{"compound": "intermetallic BaZn3Ga4", "space_group": "P4/mmm", "system": "neutral gallium monovacancy (V_{Ga}), 32-site supercell, all Δμ = 0 relative to the elemental phases", "method": "DFT-HSE06", "remark": "doubtful: it includes the strain energy of another functional's geometry", "defect formation enthalpy ΔH_f [eV]": 0.99}
{"compound": "Ge1 Pd1 Te1", "space_group": "P2_13", "system": "neutral germanium-on-palladium antisite (Ge_{Pd}), 24-site supercell, all Δμ = 0 relative to the elemental phases", "method": "OFR2", "remark": "doubtful: it includes the strain energy of another functional's geometry", "defect formation enthalpy ΔH_f [eV]": 1.29}
{"compound": "intermetallic La6RhZn2", "space_group": "P-62m", "system": "neutral oxygen in an interstitial position (O_{i}), 27-site supercell, all Δμ = 0 relative to the elemental phases", "method": "MACE-MPA-0 (machine-learned potential)", "defect formation enthalpy ΔH_f [eV]": -5.33}
{"compound": "indium gallium aluminum nitride In6GaAlN8", "space_group": "Pm", "system": "neutral nitrogen monovacancy (V_{N}) (site 8 of 8), 32-site supercell, all Δμ = 0 relative to the elemental phases", "method": "r2SCAN+rVV10", "remark": "doubtful: it includes the strain energy of another functional's geometry", "defect formation enthalpy ΔH_f [eV]": 1.89}
{"compound": "intermetallic CoCuAl2", "space_group": "Fm-3m", "system": "neutral aluminum-on-cobalt antisite (Al_{Co}), 32-site supercell, all Δμ = 0 relative to the elemental phases", "method": "DFT-PBEsol", "defect formation enthalpy ΔH_f [eV]": 1.59}
{"compound": "indium gallium aluminum arsenide InGa3Al3As7", "space_group": "R3m", "system": "neutral indium-on-gallium antisite (In_{Ga}) (site 1 of 3), 42-site supercell, all Δμ = 0 relative to the elemental phases", "method": "DFT-PBEsol", "remark": "doubtful: it relaxed to a cell whose proportions differ from the given one's by over 8%", "defect formation enthalpy ΔH_f [eV]": 0.28}
{"compound": "In3Ga3Al2Sb8", "space_group": "Cm", "system": "neutral Sb vacancy (next to 4 Ga), 48-atom cell, from the pure elements", "method": "DFT-r2SCAN", "remark": "doubtful", "defect formation enthalpy ΔH_f [eV]": 3.30}
{"compound": "manganese cobalt germanide Mn2CoGe", "space_group": "P4/mmm", "system": "neutral nitrogen in an interstitial position (N_{i}), 32-site supercell, all Δμ = 0 relative to the elemental phases", "method": "PET-OMat-S (machine-learned potential)", "defect formation enthalpy ΔH_f [eV]": -0.59}
{"compound": "Fe9PtPdNi", "space_group": "Pm", "system": "neutral Fe vacancy (next to 8 Fe, 2 Ni, 1 Pd and 1 Pt), 24-atom cell, from the pure elements", "method": "DFT-r2SCAN", "remark": "doubtful: it includes the strain energy of another functional's geometry", "defect formation enthalpy ΔH_f [eV]": 1.32}
{"compound": "calcium scandium palladium arsenide Ca2ScPd3As4", "space_group": "P-4m2", "system": "neutral palladium monovacancy (V_{Pd}) (8-fold site), 40-site supercell, all Δμ = 0 relative to the elemental phases", "method": "SevenNet-0 (machine-learned potential)", "defect formation enthalpy ΔH_f [eV]": 1.21}
{"compound": "cesium cadmium nickel fluoride Cs2CdNiF6", "space_group": "Fm-3m", "system": "neutral fluorine monovacancy (V_{F}), 30-site supercell, all Δμ = 0 relative to the elemental phases", "method": "DFT-r2SCAN", "remark": "not the ground state", "defect formation enthalpy ΔH_f [eV]": 5.32}
{"compound": "intermetallic Sc4CoPd2Zn", "space_group": "R-3m", "system": "neutral palladium monovacancy (V_{Pd}), 32-site supercell, all Δμ = 0 relative to the elemental phases", "method": "BEEF-vdW", "remark": "doubtful: it includes the strain energy of another functional's geometry", "defect formation enthalpy ΔH_f [eV]": 2.09}
{"compound": "tin silicide SnSi5", "space_group": "P1", "system": "neutral silicon monovacancy (V_{Si}) (site 6 of 10), 36-atom simulation cell, Sn-rich chemical potentials", "method": "rVV10", "remark": "doubtful: it includes the strain energy of another functional's geometry", "defect formation enthalpy ΔH_f [eV]": 1.22}
{"compound": "Nb3Mo5CN7", "space_group": "Pm", "system": "neutral Nb-on-Mo antisite (site 2 of 5), 32-atom cell, from the pure elements", "method": "DFT-PBEsol", "defect formation enthalpy ΔH_f [eV]": -1.21}
{"compound": "ScAg2Sb", "space_group": "P4/mmm", "system": "neutral Sb vacancy, 32-atom cell, from the pure elements", "method": "DFT-r2SCAN", "defect formation enthalpy ΔH_f [eV]": 2.49}
{"compound": "silver tin selenide Ag2SnSe3", "space_group": "Fdd2", "system": "neutral silver monovacancy (V_{Ag}) (site 2 of 3), 24-site supercell, all Δμ = 0 relative to the elemental phases", "method": "PET-OMat-S (machine-learned potential)", "defect formation enthalpy ΔH_f [eV]": 0.68}
{"compound": "intermetallic Sr2Mg5In3", "space_group": "P-4m2", "system": "neutral indium-on-magnesium antisite (In_{Mg}) (site 4 of 4), 30-site supercell, all Δμ = 0 relative to the elemental phases", "method": "DFT-PBEsol", "defect formation enthalpy ΔH_f [eV]": -0.74}
{"compound": "PtInF6", "space_group": "P-1", "system": "neutral H interstitial, 32-atom cell, from the pure elements", "method": "DFT-PBEsol", "defect formation enthalpy ΔH_f [eV]": -1.06}
{"compound": "Cs1 K2 O8 P2 Sc1", "space_group": "P-3m1", "system": "neutral hydrogen in an interstitial position (H_{i}), 28-site supercell, all Δμ = 0 relative to the elemental phases", "method": "r2SCAN+rVV10", "remark": "doubtful: it includes the strain energy of another functional's geometry", "defect formation enthalpy ΔH_f [eV]": 2.94}
{"compound": "Cd5HgSe3Te3", "space_group": "P3m1", "system": "neutral Te vacancy (site 3 of 3), 36-atom cell, from the pure elements", "method": "MACE-MPA-0 (machine-learned potential)", "defect formation enthalpy ΔH_f [eV]": 2.68}
{"compound": "As1 Bi1 O5 Sr1", "space_group": "P-1", "system": "neutral arsenic monovacancy (V_{As}), 32-site supercell, all Δμ = 0 relative to the elemental phases", "method": "r2SCAN+D3(BJ)", "remark": "doubtful: it includes the strain energy of another functional's geometry", "defect formation enthalpy ΔH_f [eV]": 8.38}
{"compound": "intermetallic Ta3Mo", "space_group": "I4/mmm", "system": "neutral tantalum monovacancy (V_{Ta}) (site 2 of 3), 32-atom simulation cell, Mo-rich chemical potentials", "method": "DFT-r2SCAN", "defect formation enthalpy ΔH_f [eV]": 3.78}
{"compound": "intermetallic BaAg12", "space_group": "C2/m", "system": "neutral silver monovacancy (V_{Ag}) (site 1 of 3), 26-atom simulation cell, Ba-rich chemical potentials", "method": "r2SCAN+SOC", "remark": "doubtful: it includes the strain energy of another functional's geometry", "defect formation enthalpy ΔH_f [eV]": 0.81}
{"compound": "LiVF6", "space_group": "C2/m", "system": "neutral F vacancy (site 1 of 2), 32-atom cell, from the pure elements", "method": "r2SCAN+D3(BJ)-ATM", "defect formation enthalpy ΔH_f [eV]": 3.03}